Simulation summary

Calculations on ZnSrO2 (P3_121, #152) with r2SCAN+D3(BJ) yield an average electron effective mass of 0.38 m₀.
Calculations on a neutral native phosphorus interstitial (P_i) in Ni3RuY2P4 (P-4m2, #115) (supercell of 30 atoms) with r2SCAN+rVV10 yield a mean density of states in a window of roughly ±0.4 eV centred on E_F of 0.407 states/eV per atom.